Simulation summary

r²SCAN run on PtNiSi [P3m1], +3.6% uniaxial strain along [1-100], other dimensions held finished: mean distance to the nearest neighbour = 2.334 Å, shortest distance from Pt to its first shell of neighbours = 2.395 Å, longest distance from Pt to its first shell of neighbours = 2.867 Å
PET-OMAD-S (machine-learned potential) run on FeAs2 [Pnnm, No. 58], external pressure of 4 GPa (remark: without LO-TO splitting) finished: top optical phonon = 343 cm-1
HSE06 run on BaHfV2O8 [P-3m1, No. 164] finished: calculated band gap = 4.8 eV
rVV10 run on SnSb2Te4 [R-3m, No. 166], -2.4% (0001) biaxial strain finished: energy relative to the unstrained cell = 8.121 meV/atom, mean in-plane stress, positive in tension = -1.631 GPa
rSCAN run on 1T-PtTe2, -0.8% (0001) biaxial strain finished: density of states within about 0.2 eV of the Fermi level = 0.378 states/eV per atom, mean Fermi velocity = 5.107 10⁵ m/s, energy relative to the unstrained cell = 1.475 meV/atom, mean in-plane stress, positive in tension = -1.205 GPa
r2SCAN+rVV10 run on Zr6CB5 [P4/mmm, No. 123] finished: energy of formation = -0.6 eV/atom
PET-MAD-S 1.6 (machine-learned potential) run on La2GaTe [R-3m] (remark: without LO-TO splitting) finished: top optical phonon = 122 cm-1
HSEsol run on orthorhombic-II HfO2, -2% [010] uniaxial strain finished: calculated smallest direct gap = 4.637 eV; vs experiment: unstrained HfO2 (phase not stated): smallest direct gap 5.9 eV